## MgNi4Zn8 (space group I4/mmm)
r2SCAN results
imaginary part of the interband dielectric function at 0.5 eV: 34
imaginary part of the interband dielectric function at 0.75 eV: 14
imaginary part of the interband dielectric function at 1 eV: 9.7
imaginary part of the interband dielectric function at 1.25 eV: 13
imaginary part of the interband dielectric function at 1.5 eV: 13
imaginary part of the interband dielectric function at 2 eV: 14